Formula & System & Functional & Remark & ⁶⁷Zn quadrupolar coupling constant C_Q [MHz] \\
\hline
InGaZnO4 quenched into the amorphous state at 3 K ps⁻¹ & Zn atom (bonded to 5 O and 1 H; to 5 O without the defect; 1.75 Å from the defect) at an O vacancy holding two H (charge 0; as two H on metals; the missing O was bonded to 1 In, 1 Ga and 1 Zn; nearest metals Zn at 2.1 Å, In at 2.1 Å, Zn at 2.7 Å, Ga at 3.0 Å and Ga at 3.1 Å) & LAK on r²SCAN geometries & such values missed their lab check; a learned potential made the glass & -17.1 \\